Simulation summary

Compound  Space group  Method  Result
K3TaPo4  I-43m  r2SCAN+rVV10 shifted to the HSE06 gap  long-wavelength limit of the optical refractive index n∞ 2.59; ε_inf 6.72; n(589 nm) 3.08; threshold energy for direct absorption of 1 per micrometer 1.55 eV; theoretical optical absorption onset relative to Eg 0.00 eV; threshold energy for direct absorption of 10 per micrometer 2.04 eV
Sr2CoO4  P21/c, no. 14  r2SCAN+U  net magnetization 0.00 μ_B/atom